First-principles data

5-layer stack of MoS2 in AbA CaC AbA BaB AcA stacking, stacking listed bottom to top, anions in uppercase by rev-vdW-DF2 (remark: not checked against measurements) → lattice constant (fixed at the lone layer's) 3.163 Å, interlayer binding energy (per interface) 22.68 meV/Å², electrostatic potential step (vacuum above minus below) -63.1 mV, out-of-plane 2D polarization (positive upward) -0.559 pC/m
a parallel bilayer of BN sliding from Ab Bc to Ab Ca stacking, at -1% biaxial strain, sites lettered from the bottom, anions in capitals by r2SCAN+rVV10 (remark: not checked against measurements) → lattice constant (fixed at the lone layer's with this strain) 2.473 Å, change in the electrostatic potential step (vacuum above minus below) -219.0 mV, switchable 2D polarization (half the magnitude of the change in the vertical dipole per area) 0.970 pC/m, interlayer binding energy 20.03 meV/Å², sliding barrier 4.33 meV per unit cell, sliding barrier per area 0.817 meV/Å²
stack of α-In2Se3-type In2S3 (fourfold side up), α-In2Se3-type In2S3 (fourfold side down) and α-In2Se3-type In2S3 (fourfold side down) (bottom to top) in AcBbA BaAcB AbBcA stacking, stacking listed bottom to top, anions in uppercase by r2SCAN+rVV10 (remark: not checked against measurements) → lattice constant (fixed at the lone layer's) 3.868 Å, magnitude of the electrostatic potential step across a lone α-In2Se3-type In2S3 layer on this lattice 1.64 V
a 5-layer stack of WS2 in AbA BcB AbA BaB AbA stacking, sites lettered from the bottom, anions in capitals by rev-vdW-DF2 (remark: not checked against measurements) → lattice constant (fixed at the lone layer's) 3.170 Å, interlayer binding energy (per interface) 22.71 meV/Å², electrostatic potential step (vacuum above minus below) 0.1 mV, out-of-plane 2D polarization (positive upward) 0.001 pC/m
a CuInP2S6-type monolayer of CuInP2S6, at +1% biaxial strain, relaxed from a polar start, dipole pointing up by LDA (remark: not checked against measurements) → lattice constant 6.045 Å, thickness between its outer atomic planes 3.31 Å, out-of-plane 2D polarization (positive upward) 3.580 pC/m, electrostatic potential step (vacuum above minus below) 0.404 V, mean in-plane 2D stress (positive if tensile) 0.95 N/m
4-layer MoSe2 with AbA BcB CaC AbA stacking, stacking listed bottom to top, anions in uppercase by rev-vdW-DF2 (remark: not checked against measurements) → lattice constant (fixed at the lone layer's) 3.294 Å, interlayer binding energy (per interface) 22.61 meV/Å², electrostatic potential step (vacuum above minus below) -164.8 mV, out-of-plane 2D polarization (positive upward) -1.459 pC/m
antiparallel bilayer of GaSe-type AlS on H-MoTe2 sliding from AbA BaaB to AbA CbbC stacking, stacking notation starts at the bottom, capitals mark anions, common in-plane lattice imposed on the layers by LDA (remark: not checked against measurements) → lattice constant 3.489 Å, change in the electrostatic potential step (vacuum above minus below) 48.7 mV, switchable 2D polarization (half the magnitude of the change in the vertical dipole per area) 0.215 pC/m, sliding barrier (out of AbA BaaB stacking) 25.44 meV per unit cell, sliding barrier per area (out of AbA BaaB stacking) 2.414 meV/Å², sliding barrier (out of AbA CbbC stacking) 4.19 meV per unit cell
a stack of MoSe2, MoSe2 and WSe2 (bottom to top) in AbA CaC BcB stacking, sites lettered from the bottom, anions in capitals, strained to a common lattice by r2SCAN+rVV10 (remark: not checked against measurements) → lattice constant 3.303 Å, biaxial strain of the MoSe2 layer 0.01 %, biaxial strain of the WSe2 layer -0.02 %, interlayer binding energy (per interface) 21.62 meV/Å², electrostatic potential step (vacuum above minus below) 133.2 mV, out-of-plane 2D polarization (positive upward) 1.179 pC/m
a stack of α-In2Se3-type Ga2Se3 (fourfold side up), α-In2Se3-type Ga2Se3 (fourfold side down) and α-In2Se3-type Ga2Se3 (fourfold side down) (bottom to top) in AcBbA BaAcB AbBcA stacking, sites lettered from the bottom, anions in capitals by optB86b-vdW (remark: not checked against measurements) → lattice constant (fixed at the lone layer's) 3.800 Å
a parallel bilayer of WSe2 sliding from AbA BcB to AbA CaC stacking, at +1% biaxial strain, sites lettered from the bottom, anions in capitals by optB86b-vdW (remark: not checked against measurements) → lattice constant (fixed at the lone layer's with this strain) 3.330 Å, change in the electrostatic potential step (vacuum above minus below) 109.0 mV, switchable 2D polarization (half the magnitude of the change in the vertical dipole per area) 0.483 pC/m, 2D elastic constant C11 of one layer 116.6 N/m, 2D elastic constant C12 of one layer 21.5 N/m
bilayer of WSSe (Se-W-S from the bottom) on MoSSe (Se-Mo-S from the bottom) sliding from AbA BaB to AbA CbC stacking, stacking notation starts at the bottom, capitals mark anions, common in-plane lattice imposed on the layers by optB86b-vdW (remark: not checked against measurements) → lattice constant 3.229 Å, change in the electrostatic potential step (vacuum above minus below) 16.1 mV, switchable 2D polarization (half the magnitude of the change in the vertical dipole per area) 0.071 pC/m
antiparallel-stacked SnSe2 bilayer (interlayer sliding, AbC AcB → AbC BaC), at 1 GPa vertical pressure, sites listed from the bottom up, capitals for anions by optB86b-vdW (remark: not checked against measurements) → lattice constant (fixed at the lone layer's) 3.831 Å, change in the electrostatic potential step (vacuum above minus below) -74.9 mV, switchable 2D polarization (half the magnitude of the change in the vertical dipole per area) 0.331 pC/m, 2D elastic constant C11 of one layer 62.9 N/m, 2D elastic constant C12 of one layer 15.0 N/m
a parallel bilayer of H-MoTe2 sliding from AbA BcB to AbA CaC stacking, under a vertical pressure of 0.5 GPa, sites lettered from the bottom, anions in capitals by rev-vdW-DF2 (remark: not checked against measurements) → lattice constant (fixed at the lone layer's) 3.523 Å, change in the electrostatic potential step (vacuum above minus below) 131.9 mV, switchable 2D polarization (half the magnitude of the change in the vertical dipole per area) 0.584 pC/m, 2D elastic constant C11 of one layer 88.5 N/m, 2D elastic constant C12 of one layer 19.6 N/m
α-In2Se3 bilayer whose upper layer (4-fold side down) shifts laterally from BcCaB to CaAbC over an AcBbA lower layer (4-fold side up), -4% in-plane biaxial strain, sites labeled bottom to top, uppercase for anions and lowercase for cations by optB86b-vdW (remark: not checked against measurements; a layer's own planes slip at some shifts, so it may keep its form only by symmetry) → lattice constant (fixed at the lone layer's with this strain) 3.885 Å, change in the electrostatic potential step (vacuum above minus below) 32.9 mV, switchable 2D polarization (half the magnitude of the change in the vertical dipole per area) 0.145 pC/m
MoS2 (bottom)/MoS2 (middle)/WS2 (top) in AbA BaB AbA registry, stacking notation starts at the bottom, capitals mark anions, common in-plane lattice imposed on the layers by r2SCAN+rVV10 (remark: not checked against measurements) → lattice constant 3.172 Å, biaxial strain of the MoS2 layer 0.02 %, biaxial strain of the WS2 layer -0.04 %, interlayer binding energy (per interface) 22.24 meV/Å², electrostatic potential step (vacuum above minus below) 31.4 mV, out-of-plane 2D polarization (positive upward) 0.278 pC/m
bilayer of α-In2Se3-type Ga2S3 (fourfold side down) on α-In2Se3-type Ga2S3 (fourfold side up) sliding from AcBbA BcCaB to AcBbA CaAbC stacking, stacking listed bottom to top, anions in uppercase by optB86b-vdW (remark: not checked against measurements) → lattice constant (fixed at the lone layer's) 3.610 Å, change in the electrostatic potential step (vacuum above minus below) 23.0 mV, switchable 2D polarization (half the magnitude of the change in the vertical dipole per area) 0.102 pC/m, 2D elastic constant C11 of one layer 103.8 N/m, 2D elastic constant C12 of one layer 41.6 N/m